At the transition-state theory on r2SCAN+rVV10 (no better than guessing on published processes) level, the initial uptake of (1,3-cyclohexadiene)(methylcyclopentadienyl)iridium with no inhibitor on Cu(111) (clean) vs. a-SiO2 (4.1 OH nm⁻²) (at 10 Pa precursor) (remark: this method missed its lab check on sticking probabilities; first steps on ideal surfaces, not a film's selectivity; one patch of a glass that a learned potential made; the limits are for a further step that takes 1 s or no time; the slab has a lower form; this approach missed its lab check on selectivity) shows a lower bound on log10 of the ratio of uptake rates, Cu(111) to SiO2, at 150 °C of -0.1, a lower bound on log10 of the ratio of uptake rates, Cu(111) to SiO2, at 250 °C of 0.1, a lower bound on log10 of the ratio of uptake rates, Cu(111) to SiO2, at 350 °C of 0.1, a log10(uptake rate on Cu(111) / uptake rate on SiO2) at 150 °C, upper limit of 1.8, a log10(uptake rate on Cu(111) / uptake rate on SiO2) at 250 °C, upper limit of 4.2 and a log10(uptake rate on Cu(111) / uptake rate on SiO2) at 350 °C, upper limit of 5.6.